DFT results

Compound & Case & Theory & Remark & Change in adsorption energy from the clean surface (positive if weaker) [eV] \\
\hline
SiHI$_2$ on Si-terminated TaSi$_2$(10$\bar{1}$2) with a preadsorbed CH$_3$ density of 7.9 × 10¹⁴ cm⁻² & 1.53 nm² cell & RPBE//rev-vdW-DF2 & the same calculation in rev-vdW-DF2 missed its lab check on clean surfaces; the surface itself rearranges; an adsorbed state may be short-lived; the layer has a lower arrangement that the search missed & 1.21 \\